compound & system & method & remark & result \\
\hline
hydrogen-passivated silicon (110) surface outside the reaction site & reaction SiH2Cl2(g) → SiHCl2* + H* (dissociative adsorption; SiHCl2 goes to the Ge atom and H to the Si atom) at two bonded surface atoms (bare Si and bare Ge), surface cell area 1.25 nm² & HSE06-D3(BJ)//r²SCAN+rVV10 with a CCSD(T) cluster correction & not checked against measurements & adsorption energy before reaction (negative if bound) -0.43 eV; E(product) − E(separated reactants) -2.26 eV \\
OH-terminated α-quartz SiO2(0001) (9.7 geminal silanols/nm²) & etch step (*O)2SiF2 + HF(g) → (*O)SiF3 + *OH (HF breaking the Si-O back bond), surface unit cell of 1.44 nm² & HSE06-D3(BJ)//r²SCAN+rVV10 & not checked against measurements & adsorption energy before reaction (negative if bound) -0.62 eV; energy of the product relative to the separated reactants -0.02 eV; ΔE_rxn (separated reactants → product, most favourable site found) -0.27 eV \\
chlorine-covered silicon (110) surface & reaction GeH4(g) + Cl* → H* + GeH3Cl(g) (exchange with a surface group; the two bonds swap partners) at a surface Si atom, surface cell area 1.25 nm² & rev-vdW-DF2//r²SCAN+rVV10 & not checked against measurements; includes the strain of a crowded layer & adsorption energy before reaction (negative if bound) -0.16 eV; net reaction energy including product desorption, from separated reactants to separated products -0.23 eV; reaction energy to the adsorbed product state, referenced to the separated reactants, before desorption -0.49 eV; E_des (product) 0.26 eV \\
clean Ge(001)-2×1, strained by +1.5% in its plane & reaction AsH3(g) → AsH2* + H* (dissociative adsorption) at the two atoms of one dimer (bare Ge and bare Ge), 2.64 nm² cell & r²SCAN+rVV10 & not checked against measurements & adsorption energy before reaction (negative if bound) -0.81 eV; E(product) − E(separated reactants) -1.77 eV \\